[r2SCAN+rVV10] CaSrN (#12): ε1 at 633 nm = 6.4, absorptive part ε2 of the complex permittivity for 633 nm light = 3.2